At the PBEsol+D3(BJ) level, the (010) surface of LiBC5 (Amm2) (3.8 Å film) shows a density of states N(E) averaged over approximately EF ± 0.2 eV of 0.171 states/eV per atom. In the lab, bulk TiO2 (anatase, I41/amd) shows a smallest direct gap of 3.5 eV. At the r2SCAN level, the (11-20) face of titania (TiO2) (No. 180) (6.7 Å thick layer) shows a computed minimum direct band gap of 3.162 eV. At the PBEsol level, MgZnCd2O4 (Amm2) shows an average distance from Cd to its 4 nearest neighbors of 2.190 Å. At the PBEsol level, a Ta2NbC3(001) slab (No. 71) (4.7 Å thick layer) shows a work function Φ of 4.27 eV.